Calculated properties

crystal	space group	functional	elastic-constant Debye temperature T_D [K]
Al3Pt2Sr2	C2/m	hybrid DFT (HSE06)	288.0